Simulation summary

AgAlO2 in Pna2_1, (001)-plane biaxial strain: -1% / r2SCAN / median photon energy hν for optical transitions 8.419 eV / strain energy 1.360 meV/atom / mean biaxial stress (tension positive) -1.543 GPa
TeSe2 in P4_12_12 / r2SCAN / median photon energy hν for optical transitions 2.406 eV
Cd2MgWO6 in P2_1/c / HSE06 / median photon energy hν for optical transitions 7.565 eV
SrN6 in P2_1/m, +1.5% strain applied along the [100] axis / OFR2 / median photon energy hν for optical transitions 5.606 eV / strain energy 0.769 meV/atom / axial stress under uniaxial loading (tensile positive) 0.952 GPa
AgCd2InS4 in Cm / PBEsol / median photon energy hν for optical transitions 4.469 eV
chalcopyrite CdSnAs2 / mTASK / median photon energy hν for optical transitions 3.904 eV
MgBi2O6 in P42/mnm / r2SCAN / median photon energy hν for optical transitions 4.728 eV
SnTe in P63/mmc, started as wurtzite / HSE06+BSE / median photon energy hν for optical transitions 1.781 eV
RbLiGeF6 in P312, +2% biaxial strain in the (11-20) plane / PBEsol / median photon energy hν for optical transitions 15.18 eV / strain energy 1.036 meV/atom / mean biaxial stress (tension positive) 0.923 GPa
CS2 in Cmce, P = 0.5 GPa / rev-vdW-DF2 / median photon energy hν for optical transitions 3.890 eV
NaLiHfTeO6 in R3 / PBEsol / median photon energy hν for optical transitions 8.770 eV
SrSbAsO6 in P312, +3% shear strain between [1-100] and [0001] / r2SCAN / median photon energy hν for optical transitions 10.65 eV / strain energy 1.758 meV/atom / tangential stress 1.374 GPa
NaCuSe in Cmme, (001)-plane biaxial strain: -1% / r2SCAN (remark: doubtful: it relaxed to a cell whose proportions differ from the given one's by over 8%) / median photon energy hν for optical transitions 5.353 eV / strain energy 0.139 meV/atom / mean biaxial stress (tension positive) -0.150 GPa
InGaN2 in P-3m1 / MS2 / median photon energy hν for optical transitions 5.596 eV
PbN3I in P2_1/m / HSE06 / median photon energy hν for optical transitions 5.743 eV
MgPb5Se6 in R32 / MGGAC / median photon energy hν for optical transitions 4.152 eV
Ca4Al2Ge2AsP in Pm, on the lattice of Sr4Al2Ge2AsP / mTASK / median photon energy hν for optical transitions 3.739 eV
montroydite (HgO) in Pnma / r2SCAN+D4 / median photon energy hν for optical transitions 5.725 eV
tetragonal SrSnO3 in I4/mcm / PBEsol / median photon energy hν for optical transitions 8.289 eV
Hg2Cd2S3Se in Pmm2 / PBEsol / median photon energy hν for optical transitions 3.186 eV
KAs4N3O6 in P6/mmm / SOGGA / median photon energy hν for optical transitions 6.969 eV
Bi2LaInO6 in R3 / PBEsol / median photon energy hν for optical transitions 5.773 eV
SbNbO4 in C2/c / r2SCAN / median photon energy hν for optical transitions 6.009 eV
SiC2N4 in Pn-3m, (111)-plane biaxial strain: +1.2% / r2SCAN / median photon energy hν for optical transitions 6.764 eV / strain energy -0.330 meV/atom / mean biaxial stress (tension positive) -0.358 GPa